First-principles data

With r²SCAN, we obtain for PaAcC2 [R-3m] a bulk modulus of 122 GPa. With r²SCAN, we obtain for AlGdCaO4 [I4mm] a bulk modulus of 179 GPa.